When Rb2VRu3As4 (space group P42/mcm) (no spin) is calculated with r²SCAN+rVV10, the computed band-gap energy is 0.00 eV. We ran r²SCAN+rVV10 on RuS2Br6 (space group C2/c) and found that its computed band-gap energy is 1.53 eV. When Sr4Cu2Ti2O11 (space group I4/mmm) is calculated with r²SCAN, the computed band-gap energy is 0.00 eV. We ran HSE06 on Ca2HfO4 (space group Pbam) and found that its computed band-gap energy is 5.47 eV. We ran r²SCAN on CeIrPt2B (space group P4mm) and found that its computed band-gap energy is 0.00 eV. We ran an optimally tuned hybrid with spin-orbit coupling on K4Ca2As2Te (space group I4/mmm) and found that its computed band-gap energy is 2.70 eV. When CaCl2 (calcium dichloride) (space group Pbcn) is calculated with HSE06, the computed band-gap energy is 7.17 eV. Experiment gives CaCl2 (Pnnm) a band gap of 10.5 eV (single crystal, XPS and quantum yield). When K2LiFe3Se4 (space group P2) is calculated with r²SCAN, the computed band-gap energy is 0.65 eV.